DFT results

Task: estimate the r2SCAN+rVV10 result for a free-standing (010) film of 6 cation layers cut from polar orthorhombic (Pca21) Hf0.5Zr0.5O2 (polar axis c, Hf and Zr in alternate planes, 2×1 cell, bare, doped with 1 Ti for Hf per 53 Å² cell, dopants in the second cation layer) (remark: not checked against measurements).
Answer: average effective coordination number of Ti 5.7, mean Ti–ligand bond length 1.953 Å, mean Bader charge qB of titanium 2.34 e and mean change in the vectors of bonds distant from the dopant sites 0.02 Å

Task: estimate the r2SCAN+rVV10 result for a slab model of the monoclinic ZrO2 (001) surface (P21/c, free-standing, 6 cation layers) (2x1 cell, bare film, Ti-doped at 1 Zr sites, cell area 54 Å², dopants in the 2nd cation layer) (remark: not checked against measurements).
Answer: average effective coordination number of Ti 5.3, mean Ti–ligand bond length 1.947 Å, mean Bader charge qB of titanium 2.33 e and mean change in the vectors of bonds distant from the dopant sites 0.02 Å